Calculated properties

Compound	Space group	Theory	Result	expt.
nickeline (NiAs)	P6_3/mmc, hexagonal	r2SCAN meta-GGA	density 7.88 g/cm³; cohesive energy 4.05 eV/atom; states at Fermi level 0.46 per eV per atom	density 7.784 g/cm³ (niccolite, specific gravity)
Pb3Sn7O20	Cmmm, orthorhombic	r2SCAN meta-GGA	density 7.73 g/cm³; energy above competing phases 10 meV/atom; cohesive energy 4.48 eV/atom	-
K2TaNbTe4	P-6m2, hexagonal	r2SCAN+rVV10	density 6.44 g/cm³; cohesive energy 4.08 eV/atom	-
ZnGa2GeAs4	I-42m, tetragonal	r2SCAN meta-GGA	density 5.29 g/cm³; energy above competing phases 1 meV/atom; cohesive energy 3.15 eV/atom	-
Nb5WBi2	P4mm, tetragonal	r2SCAN meta-GGA	density 10.43 g/cm³; energy above competing phases 66 meV/atom; cohesive energy 5.58 eV/atom; states at Fermi level 0.75 per eV per atom	-
Zn4P2BrCl	I-42m, tetragonal	r2SCAN meta-GGA	density 4.06 g/cm³; energy above competing phases 21 meV/atom; cohesive energy 2.52 eV/atom	-
SrSO4	Ia-3d, cubic	DFT (PBEsol)	density 3.61 g/cm³; energy above competing phases 134 meV/atom	SrSO4 (phase not stated): density 3.96 g/cm³ (orthorhombic)
Ir7N2	P-3m1, trigonal	r2SCAN+rVV10	density 19.83 g/cm³; energy above competing phases 292 meV/atom; cohesive energy 6.69 eV/atom; states at Fermi level 0.75 per eV per atom	-
Cu2Mn3(AsO4)3	C2/c	r2SCAN+U	density 4.63 g/cm³; energy above competing phases -17 meV/atom	-
Rb2Pt2CuAg	C2/m, monoclinic	r2SCAN meta-GGA	density 7.26 g/cm³; cohesive energy 2.87 eV/atom	-
Ni2NbBO6	Pnma, orthorhombic	r2SCAN+U	density 5.38 g/cm³; energy above competing phases -14 meV/atom	-
MgAg7BeIn23As16Se16	P1, triclinic	r2SCAN meta-GGA	density 5.49 g/cm³; energy above competing phases 22 meV/atom; cohesive energy 3.09 eV/atom	-
ZnBeSe2	Pmn2_1, orthorhombic	r2SCAN+rVV10	density 4.90 g/cm³; cohesive energy 3.60 eV/atom	-
VTcO3	R32	r2SCAN+U	density 6.27 g/cm³; energy above competing phases 51 meV/atom	-
TiPt6In2	P-3m1, trigonal	r2SCAN meta-GGA	density 15.65 g/cm³; energy above competing phases 26 meV/atom; cohesive energy 5.56 eV/atom; states at Fermi level 0.58 per eV per atom	-
Sc3RuBr4	I4_1/a, tetragonal	r2SCAN+rVV10	density 4.75 g/cm³; energy above competing phases 172 meV/atom; cohesive energy 4.49 eV/atom; states at Fermi level 0.38 per eV per atom	-